Computed values

4H-SrMnO3 / PBE0 / largest atomic magnetic moment: 2.53 μ_B / saturation magnetisation μ_0M_s: 0.00 T / ferromagnetic stabilization energy relative to the lowest competing magnetic order: -79 meV per magnetic atom [lab value: SrMnO3 (cubic perovskite, Pm-3m): ordered moment 2.6 μB (for Mn)]